Calculated properties

crystal	space group	system	theory	remark	result
Ta2RuPt	Cmmm, #65	+1.6% uniaxial strain parallel to [001]	MACE-MPA-0 (machine-learned potential)	doubtful	atomic volume 16.3 Å^3/atom
DyCu2Si2	I4/mmm, #139	+1% uniaxial strain parallel to [001]	PBEsol+SOC	-	total magnetic moment per atom 0.92 μB per atom